DFT results

Formula  Symmetry  Theory  Hole eff. mass (b direction) [m_e]
Li4HfVO6  C2  r2SCAN+U  16